Compound  Space group  System  Theory  Remark  Result
monoclinic SnSSe  C2/m, monoclinic  nanosheet, 1 layer  r2SCAN+D3(BJ)  -  formation energy per atom -0.44 eV per atom
Ta4SbS7  C2/m  close pair  LDA  -  N(E) within ~0.4 eV of EF 0.589 states/eV per atom
triclinic Pb7S2Se3Te2  P-1, triclinic  neutral Li in an interstitial position (Li_i), 28-atom cell  HSE06  -  calculated widest band gap in the vicinity of the Fermi level 0.879 eV; calculated HOMO-LUMO gap 0.000 eV
monoclinic CoY3Te  P21/m, monoclinic  (010) slab, 9.7 Å film  LDA  -  N(E) within ~0.2 eV of EF 0.935 states/eV per atom
tetragonal ZnWNb14  P4/mmm, tetragonal  neutral H in an interstitial position (H_i), 32-atom cell, from the pure elements  HSE06  doubtful: it includes the strain energy of another functional's geometry  ΔEf -0.56 eV
cubic AlRuCa2O6  Fm-3m, cubic  -  r²SCAN  not the ground state  arithmetic mean of the Voigt and Reuss shear moduli 110.0 GPa; E_VRH 277.4 GPa; elastic tensor component C11 346.8 GPa; elastic tensor component C12 116.0 GPa; elastic tensor component C44 106.6 GPa; highest spin moment of any atom 1.710 Bohr magnetons
tetragonal SnSiO4  I41md, tetragonal  -  PBEsol  -  direction-averaged optical dielectric constant 4.023; static refractive index n(0) averaged over directions 2.006; birefringence n∥ − n⊥ relative to the optic axis 0.081
LaNiSb2  P4/nmm  Al substituting for Ni, 12.5% Al  LDA  -  N(E) within ~0.4 eV of EF 0.583 states/eV per atom